Calculated properties

Task: estimate the r2SCAN meta-GGA result for SrCuAu₁₁ in No. 12.
Answer: plasma frequency ω_p 5.05 eV, root mean square (RMS) electron velocity on the Fermi surface 8.83 ×10⁵ m/s, ρλ 18.1 ×10⁻¹⁶ Ω m², minimum plasma frequency 4.56 eV, max. plasma freq. 5.46 eV and ρλ product along the best axis 16.1 ×10⁻¹⁶ Ω m²

Task: estimate the r2SCAN meta-GGA result for Lu₅Re₂C₇ in No. 65.
Answer: stiffness matrix element C11 454 GPa, stiffness matrix element C12 90.7 GPa, stiffness matrix element C13 58.1 GPa, stiffness matrix element C22 340 GPa, stiffness matrix element C23 100 GPa and stiffness matrix element C33 322 GPa

Q: What does r2SCAN meta-GGA give for Fr₂AgAlF₆ in No. 225?
A: The r2SCAN E_g w/o SOC is 4.03 eV.

Q: What does r2SCAN+rVV10 give for PdSb2F12 in P-1?
A: The Pd 4d electron count per atom (filled states) is 8.4, the VBM-referenced center of mass of the occupied Pd 4d partial DOS is -1.42 eV, the Sb 5s electron count per atom (filled states) is 0.6, the VBM-referenced center of mass of the occupied Sb 5s partial DOS is -9.51 eV, the Sb 5p electron count per atom (filled states) is 0.8 and the VBM-referenced center of mass of the occupied Sb 5p partial DOS is -6.13 eV.

Task: estimate the r2SCAN+rVV10 result for K₄YU₃S₈ in No. 166.
Answer: net spin moment 0.56 μB/atom

Q: What does r2SCAN meta-GGA give for Sm₃NS₃ in No. 62?
A: The closest Sm–N contact distance is 2.23 Å and the closest Sm–S contact distance is 2.78 Å.

Task: estimate the HSE06 hybrid DFT result for C3H5N3O8 in Cmc21.
Answer: calculated minimum direct energy gap 5.61 eV and calculated electronic band gap E_g with SOC included 5.57 eV

Q: What does r2SCAN+U give for ZnFeF₄ in No. 65?
A: The conduction-band effective mass along c is 0.47 m0, the electron effective mass along [100] is 0.48 m0 and the m_e* along b is 0.54 m0.

Q: What does r2SCAN meta-GGA give for SrAg₂BS₄ in No. 121?
A: The main component V_zz of the EFG tensor at B is 0.21 ×10²¹ V/m², the asymmetry parameter η of the B EFG tensor is 0.00, the magnitude of the B quadrupole coupling constant is 0.209 MHz, the highest-frequency B NQR line is 0.104 MHz, the main component V_zz of the EFG tensor at S is -11.3 ×10²¹ V/m² and the asymmetry parameter η of the S EFG tensor is 0.18.

Q: What does r2SCAN meta-GGA give for YRhCu₄ in No. 65?
A: The spectral reflectance R(λ) at 450 nm is 62 %, the spectral reflectance R(λ) at 550 nm is 69 %, the spectral reflectance R(λ) at 633 nm is 68 % and the spectral reflectance R(λ) at 650 nm is 68 %.

Task: estimate the r2SCAN meta-GGA result for Hf₂RuAu₃ in No. 99 (remark: metallic, and in good metals electrons carry most of the heat).
Answer: K/μ 2.74, longitudinal acoustic velocity 4.06 km/s, v_t 2.01 km/s, average sound velocity 2.26 km/s, Debye temperature 258 K and κ_L,min 0.66 W m-1 K-1

Q: What does r2SCAN meta-GGA give for LaPdZn in P63/mmc?
A: The N(E_F) is 0.61 per eV per atom.